DFT results

rev-vdW-DF2 run on (101) surface of α-cristobalite SiO2 with 4.9 Q³ silanols/nm², band of the O-H stretch of OH bonded to Si (one mode per cell) at the reacting site before the step Zn-O-H* + HfCl4 → Zn-O-HfCl3* + HCl (earlier: ZnMe2 binds at O-H and loses Me as CH4, then H2O replaces the grafted group's Me with OH, releasing CH4), 1.6 nm² surface cell (remark: not checked against measurements) finished: infrared intensity I_⊥ (per cell, field perpendicular to the surface plane) = 4.6 km/mol